Simulation summary

rock-salt TiC (space group Fm-3m) / r2SCAN / energy of formation: -0.98 eV/atom; vs measured: formation enthalpy = -185 kJ/mol, or -0.959 eV/atom (NaCl type, 298 K)
LiFeB4 (space group Pbam), no spin / r2SCAN / energy of formation: -0.11 eV/atom